Zn-site As in ZnTe (zinc telluride) (net charge +1 e) was studied in r²SCAN, where its isotropic on-site force constant of As equals 6.3 eV/Å².